- Sc5Mg2RhPt2 (space group P4/mbm, tetragonal): r²SCAN bare intraband plasma frequency ħω_p 2.53 eV, smallest principal value of unscreened ħω_p 2.12 eV, lowest volume plasmon energy Ep 12.05 eV, Q_LSP (−ε′/ε″) at 633 nm 0.13, solar absorptance of an opaque sample 42 %, VLT (10 nm film) 28 %